DFT results

1. cubic Ir₄Sn₇Pb (P-43m, #215): LDA (VWN) (remark: doubtful: it includes the strain energy of another functional's geometry) mixing energy relative to IrSn₂ and IrPb₂ in the Fm-3m structure 5.614 meV atom⁻¹